{"formula": "Ga3SeS2", "sg": "P-1", "xc": "HSE06+D3(BJ)", "remark": "doubtful", "average electron effective mass [mₑ]": 0.44}
{"formula": "Li2In2TeSe3", "sg": "C2", "xc": "GGA-PBEsol", "average electron effective mass [mₑ]": 0.20}
{"formula": "Ga2AlN2P", "sg": "Imm2", "xc": "r²SCAN", "average electron effective mass [mₑ]": 0.18}
{"formula": "TlPS2TeSe", "sg": "P1", "xc": "PBEsol+D3(BJ)", "remark": "doubtful", "average electron effective mass [mₑ]": 0.32}